We ran vdW-DF-cx on a neutral Te vacancy (site 3 of 3) in MgZn5S3Te3 (P3m1) (36-atom cell) and found that its calculated largest Eg near the Fermi energy is 0.351 eV and its calculated ε(lowest unoccupied) − ε(highest occupied) is 0.351 eV.